orthorhombic (Pca2_1) Hf0.5Zr0.5O2(001) ferroelectric capacitor with Mo(110) electrodes at zero bias, 8 cation planes thick, ordered alloy, bcc Mo strained to fit the film, abrupt single-domain model, polarization relative to cubic fluorite, W replacing the metal in the top electrode's first plane | LDA on r²SCAN+rVV10 geometries (remark: not checked against measurements) | difference between the polarities in the two interfaces' mean electron barrier (polarized up minus down) 0.21 eV | energy difference between the polarities (polarized up minus down) -0.18 J/m²
reaction H2O* + I* → HI* + OH* on Al/Cu-terminated η2-CuAl(001) (axes b < c < a) | r²SCAN+rVV10//rev-vdW-DF2 (remark: not checked against measurements) | reaction energy (each species adsorbed separately) 1.03 eV